Computed values

clean NiAl(110) surface, ordered monolayer of the thiol C11H24S (R-SH → RS* + ½ H2, R = undecyl) / optB88-vdW on rev-vdW-DF2 geometries (remark: not checked against measurements; a small difference, which magnifies errors) / ΔE_rxn per additional molecule for a coverage change from 3.46 to 4.33 nm⁻² (exothermic if negative) -2.1 eV